Computed values

Sc$_5$Mg$_2$ (I4/mmm, #139); DFT (r2SCAN); energy of formation: 0.01 eV per atom
SrMg$_2$Zn$_2$In$_2$ (R-3m, #166); DFT (r2SCAN); energy of formation: -0.27 eV per atom